Q: What does r2SCAN meta-GGA give for orthorhombic NbMoRhIr (No. 47)?
A: The interband ε2 at 0.5 eV is 38, the interband ε2 at 0.75 eV is 22, the interband ε2 at 1 eV is 22, the interband ε2 at 1.25 eV is 25, the interband ε2 at 1.5 eV is 26 and the interband ε2 at 2 eV is 33.

Q: What does r²SCAN+rVV10 give for tetragonal La₄Cu₃Bi₈ (No. 115)?
A: The average Bader charge of La is 1.47 e, the average Bader charge of Cu is -0.22 e and the average Bader charge of Bi is -0.65 e.

Task: estimate the r²SCAN+rVV10 result for C12H14Br2CdN2 (P21/c).
Answer: energy separation between the two highest valence bands 0.00 eV

Q: What does r2SCAN meta-GGA give for hexagonal Pd₆InSb (No. 187) (remark: metallic, and in good metals electrons carry most of the heat)?
A: The K/G is 3.94, the speed of sound (longitudinal) is 4.39 km/s, the speed of sound (transverse waves) is 1.91 km/s, the vm is 2.16 km/s, the Debye characteristic temperature is 255 K and the κph,min is 0.72 W/mK.

Task: estimate the r²SCAN shifted to the HSE06 gap result for rhombohedral Na₄Pm₃ErS₈ (No. 166) (remark: 4f levels left out).
Answer: threshold energy for direct absorption of 1 per micrometer 3.72 eV, computed absorption onset energy minus bandgap 0.65 eV, threshold energy for direct absorption of 10 per micrometer 3.83 eV, direct contribution to the absorption coefficient at 589 nm 0.00 per μm and ideal solar conversion efficiency of a 0.5 micron thick PV cell without phonon-assisted absorption 0.7 %

Task: estimate the r²SCAN+rVV10 result for monoclinic Cu₂PdF₈ (No. 12).
Answer: net spin moment 0.0 μB/atom

Q: What does r2SCAN meta-GGA give for tetragonal Sc₂CoRh (No. 123)?
A: The average Bader charge of Sc is 1.50 e, the average Bader charge of Co is -1.38 e and the average Bader charge of Rh is -1.61 e.

Q: What does r2SCAN meta-GGA give for orthorhombic LaRh₂Ga₃ (No. 63)?
A: The lanthanum electric field gradient (Vzz) is -11.5 ×10²¹ V/m², the La-site field-gradient asymmetry parameter is 0.64, the magnitude of the La quadrupole coupling constant is 57.2 MHz, the highest nuclear quadrupole resonance frequency of lanthanum is 11.7 MHz, the rhodium electric field gradient (Vzz) is -5.34 ×10²¹ V/m² and the Rh-site field-gradient asymmetry parameter is 0.58.

Task: estimate the r2SCAN meta-GGA result for orthorhombic ZrPd₄Pt (No. 65).
Answer: ⟨ε2^inter⟩ (800–2500 nm) 35

Task: estimate the r2SCAN meta-GGA result for tetragonal ordered Ag₂Se₀.₅S₀.₅ (No. 109).
Answer: r²SCAN energy gap without spin-orbit interaction 0.33 eV

Q: What does r2SCAN meta-GGA give for monoclinic Na₂Cu₂US₄ (No. 12)?
A: The magnitude of the Cu quadrupole coupling constant is 5.84 MHz and the highest nuclear quadrupole resonance frequency of copper is 3.22 MHz.

Task: estimate the r²SCAN+U result for triclinic V₂Si₄O₁₁ (No. 2).
Answer: stiffness coefficient c44 42.0 GPa, stiffness coefficient c55 41.2 GPa, stiffness coefficient c66 53.5 GPa, stiffness coefficient c14 -20.7 GPa, stiffness coefficient c15 -7.2 GPa and stiffness coefficient c16 11.3 GPa